4H-carborundum, Mg atom occupying a Si lattice site neighboring a C vacancy defect, 4H polytype, charge +1, spin 1/2, on the hexagonal site of Si and the quasi-cubic site of C, about C1 symmetry, nucleus: C with 3 Si at 1.85 to 1.86 Å and 1 Mg at 2.21 Å, with the most spin by hybrid DFT (HSE06) => ¹³C Fermi contact term a 46.8 MHz, dipolar ¹³C hyperfine coupling constant T (A∥ = a_iso + 2T) 50.5 MHz, atomic spin population (Voronoi partitioning) 0.539 electrons, local s-channel spin population (PAW-sphere projection) 0.016 electrons, spin-up minus spin-down p occupation in the atom's PAW sphere 0.284 electrons